Computed values

[DFT (PBEsol)] Mn3 Rb2 S4 (Ibam), Oᵢ⁰ defect, 36-atom simulation cell (remark: not the ground state; doubtful: it relaxed to a cell whose proportions differ from the given one's by over 8%): net spin moment of the cell = 56 μB, largest spin moment on one atom = 4.220 μB
[DFT (PBEsol)] stibnite Sb2S3 (Pnma), V substituting for Sb (3-fold site), 1 in 16: net spin moment of the cell = 2 μB, largest spin moment on one atom = 2.215 μB
[DFT (PBEsol)] wolframite-type indium orthovanadate, Zn_{V} defect, 1 out of 4: net spin moment of the cell = 3 μB, largest spin moment on one atom = 0.455 μB
[r²SCAN+rVV10] Cu2 O2 Sc1 Se2 Y1 (P4mm), Cu_{Se}⁰ defect (site 2 of 2), 32-atom simulation cell: net spin moment of the cell = 1 μB, largest spin moment on one atom = 0.084 μB
[OFR2] 2H-stannic sulfide (P3̄m1), Mn_{Sn} defect, 1 out of 9: net spin moment of the cell = 3 μB, largest spin moment on one atom = 3.004 μB
[DFT (PBEsol)] Ag1 Fe2 Pt9 (P4/mmm), V_{Ag}⁰ defect, 48-atom simulation cell (remark: doubtful): net spin moment of the cell = 33.88 μB
[mBEEF] Cl4 Cs2 I2 Te1 (I4/mmm), I_{Te}⁰ defect, 36-atom simulation cell: net spin moment of the cell = 1.001 μB, largest spin moment on one atom = 0.251 μB
[DFT (PBEsol)] Br1 Cl3 Rb4 (I4/mmm), Ba_{Rb} defect (next to 2 Br and 4 Cl), 1 out of 16 (remark: doubtful): net spin moment of the cell = 0.250 μB, largest spin moment on one atom = 0.047 μB
[HSE06 hybrid DFT] Ca1 Fe4 Si4 Zr1 (P4/mmm), Al_{Si} defect (5-fold site), 1 out of 16 (remark: doubtful): net spin moment of the cell = 19.56 μB
[DFT (PBEsol)] O8 Sc1 Si2 Ta1 (I4̄), Hf_{Sc} defect, 1 out of 4: net spin moment of the cell = 1 μB, largest spin moment on one atom = 0.128 μB
[r²SCAN+rVV10] At1 Cu1 O2 Sr2 (R3̄m), Co_{Cu} defect, 1 out of 4: net spin moment of the cell = 2 μB, largest spin moment on one atom = 1.795 μB
[DFT (PBEsol)] Hf1 Mg4 O8 Sn1 (F4̄3m), Bi_{Sn} defect, 1 out of 4: net spin moment of the cell = 0.996 μB, largest spin moment on one atom = 0.174 μB
[r2SCAN meta-GGA] Au1 Ba2 O6 Sc1 (Fm3̄m), F_{O} defect, 1 out of 24: net spin moment of the cell = 1 μB, largest spin moment on one atom = 0.397 μB
[r2SCAN meta-GGA] Fe1 Nb4 Ta3 (P4/mmm), V_{Fe}⁰ defect, 32-atom simulation cell (remark: doubtful): net spin moment of the cell = 2.263 μB
[r2SCAN meta-GGA] In1 S3 Y1 Zn1 (Cmcm), Zn_{In}⁰ defect, 36-atom simulation cell: net spin moment of the cell = 1 μB, largest spin moment on one atom = 0.447 μB
[DFT (PBEsol)] Sr3CaF8 (I4/mmm), Bi substituting for Ca, 1 in 4: net spin moment of the cell = 1 μB, largest spin moment on one atom = 0.317 μB